{"formula": "gas-phase reaction Ti(NMe2)3(OEt) → Ti(NMe2)3 + OEt", "xc": "a collision-limit estimate on r2SCAN-D4//PBE0-D3(BJ)", "remark": "not checked against measurements", "common logarithm of an upper bound on the high-pressure-limit rate constant in s⁻¹ at 200 °C": -28.3, "common logarithm of an upper bound on the high-pressure-limit rate constant in s⁻¹ at 300 °C": -19.9, "common logarithm of an upper bound on the high-pressure-limit rate constant in s⁻¹ at 400 °C": -14.0}
{"formula": "InGaZnO4 in the amorphous state", "case": "O atom (bonded to 2 In, 1 Ga and 1 Zn; 3.89 Å from the defect) at interstitial H (charge -1; as H on metal; nearest metals Ga at 1.5 Å, Zn at 2.3 Å, Ga at 2.5 Å, Ga at 2.9 Å and Zn at 3.0 Å)", "xc": "LAK on r2SCAN geometries", "remark": "such values missed their lab check; a learned potential made the glass; the structure isn't a minimum in HSE06; usually not the lowest form at this charge", "¹⁷O QCC (C_Q) [MHz]": 1.81}
{"formula": "amorphous SiO2 with 4.1 OH/nm²", "case": "reaction O-H* + SiMe2(NMe2)2 → O-SiMe2(NMe2)* + HNMe2 (first ligand exchange), A = 1.45 nm² per surface cell", "xc": "ωB97M-V//r2SCAN+rVV10", "remark": "not checked against measurements; one patch of a glass that a learned potential made; other bonds change too", "net reaction energy including product desorption, from separated reactants to separated products [eV]": -0.88, "E(adsorbed products) − E(separated reactants), before desorption [eV]": -1.85, "E_des of the gaseous product [eV]": 0.97}
{"formula": "unsupported 2-cation-layer Hf0.5Zr0.5O2 (100) slab cleaved from the centrosymmetric orthorhombic Pbcn phase", "case": "Miller indices referred to a 4.9 × 5.7 × 5.2 Å cell, alternating Hf and Zr planes, clean surface", "xc": "one-shot HSE06 on r2SCAN+rVV10 orbitals and geometries", "remark": "not checked against measurements; the film left that phase as it relaxed, and what it became depends on the search", "slab energy in excess of the bulk crystal divided by the total area of both surfaces [J/m2]": 1.180, "relative energy with the bulk monoclinic (P21/c) phase set to zero [meV per cation]": 1174.5}
{"formula": "extra Ru atom in amorphous sp²-bonded BN", "case": "net charge 0, mean of per-cell minimum-energy sites", "xc": "DFT (r2SCAN)", "remark": "not checked against measurements; the glass is a bond-switching model; the glass settled further in some cells", "formation energy in the Ru-rich limit (bulk Ru reference) [eV]": 2.36, "solution energy with a gas-phase Ru atom as reference [eV]": -3.91}
{"formula": "silicon", "case": "point defect Zr_i, charge q = 0, electron spin 1, symmetry ≈ C_3v", "xc": "hybrid DFT (HSE06)", "remark": "the ground state is unsure; not fully relaxed", "combined contribution of all silicon atoms to the net spin magnetisation [electrons]": 1.42, "combined contribution of all zirconium atoms to the net spin magnetisation [electrons]": 0.58}
{"formula": "Ir/HfN/Ir trilayer of fcc Ir(111) and rock-salt HfN(001), the HfN being 4 atomic planes thick", "case": "layers named in order from the bottom, domain matching 5:3:5 in surface cells, strain within 2.7%, close-packed rows offset in azimuth by 14° then 14° relative to the preceding layer, two leads crystallographically aligned", "xc": "DFT (r2SCAN)", "remark": "this method missed its lab check; an idealized interface", "W_adh (HfN/upper Ir) [J/m2]": 3.58}
{"formula": "aqueous reaction Si(NH2)3(N(CH3)(SiH3)) + H3PO4 → SiH3(NHCH3) + Si(NH2)3(OP(O)(OH)2)", "case": "un-ionized molecules at 1 M in pure water, without explicit solvation", "xc": "DLPNO-CCSD(T)/CBS//B3LYP-D4 plus ωB97M-V/SMD solvation", "remark": "checked against only a few measurements", "ΔG of reaction (25 °C) [kJ mol⁻¹]": -82.3}